First-principles data

Formula & Case & Method & Remark & Result \\
\hline
dissociation of adsorbed SiOH into adsorbed OH and Si on Mo(110) & - & harmonic transition-state theory on RPBE//rev-vdW-DF2 & - & decadic logarithm of the forward rate coefficient in s⁻¹ at 200 °C 0.4; decadic logarithm of the forward rate coefficient in s⁻¹ at 300 °C 2.4; decadic logarithm of the forward rate coefficient in s⁻¹ at 400 °C 3.8; log10 of the reverse rate constant in s⁻¹ at 300 °C, per site at unit coverages 4.0 \\
rutile O2Ti & Cu(i) defect & r2SCAN with HSE06 band edges & a further charge may be stable; a lower state may be missing & highest thermodynamically stable charge state 3 e; q_min (lowest stable charge state) 0.00 e \\
Si vacancy near the SiO2/4H-SiC interface, with SiO2 on both polar faces & in 4H-SiC, 6.4 Å from C-face SiO2/4H-SiC(000-1) interface 2, site coordinated by 4 C & hybrid DFT (HSE06) & one site in one model & integrated spin density in charge state -4 0.00 μB; shortest C-C distance across the vacancy in charge state -4 3.40 Å \\
a polycrystalline CsCl-type NiAl interconnect line with a 1 nm nonconducting liner & trench twice as deep as wide, 295 K, diffuse walls, no grain boundaries & LAK + a Boltzmann-Landauer line model & not checked against measurements; some of the line model's inputs missed their lab checks & unit-length resistance of the line at a trench width of 12 nm 520 Ω/μm \\